First-principles data

When Mo2CoNiPt3 (No. 12) is calculated with r2SCAN, the volume is 13.9 Å³/atom.
When Ti2Mo3Al5 (No. 12) is calculated with r2SCAN, the volume is 15.3 Å³/atom.